Simulation summary

α-cristobalite SiO2(101) with 4.9 single silanols per nm², reaction O-SiH(NMe2)2* + tBuOH → O-SiH(NMe2)(OtBu)* + HNMe2 (co-reactant's ligand exchange; following O-H* + SiH(NMe2)3 → O-SiH(NMe2)2* + HNMe2; the grafted Si is bonded to one O of the surface), 1.63 nm² cell by transition-state theory on HSE06-D3(BJ)//r2SCAN+rVV10 (remark: r2SCAN+rVV10 missed its lab check on barriers; a higher saddle may lie on the way) -> log10 k for the surface reaction of the adsorbed reactant (k in s⁻¹, 100 °C) -7.0, log10 k for the surface reaction of the adsorbed reactant (k in s⁻¹, 200 °C) -3.1, log10 k for the surface reaction of the adsorbed reactant (k in s⁻¹, 300 °C) -0.5, log10 k for the surface reaction of the adsorbed reactant (k in s⁻¹, 400 °C) 1.3